Simulation summary

Formula, Symmetry, Functional, ΔE_mix vs. C2/m Ba2CaB2S6 and C2/m Ba2CaB2Se6 [meV atom⁻¹]
Ba2CaB2Se3S3, P1, DFT (PBEsol), 3.519
Ba2CaB2Se2S4, P-1, HSE06 hybrid DFT, 4.231